Computed values

With DFT-LDA, we obtain for the (010) surface of Si (P21/m) (5.8 Å film, hydrogen-capped) (remark: doubtful: it includes the strain energy of another functional's geometry) a surface energy relative to the bulk and H2 molecules of 0.065 J/m².

With DFT (r2SCAN), we obtain for the (100) surface of SnGe2 (Imma) (8.4 Å film, hydrogen-capped) a surface energy relative to the bulk and H2 molecules of 0.305 J/m².

With hybrid DFT (HSE06), we obtain for the (001) surface of SnGe (Pmma) (12.3 Å film, hydrogen-capped) (remark: doubtful: it includes the strain energy of another functional's geometry) a surface energy relative to the bulk and H2 molecules of 0.808 J/m².

With r2SCAN+rVV10, we obtain for monoclinic ordered Sn₀.₂₅Ge₀.₇₅(100) (P2/m, #10) (20.5 Å film, hydrogen-capped) (remark: doubtful: it includes the strain energy of another functional's geometry) a surface energy relative to the bulk and H2 molecules of 0.382 J/m².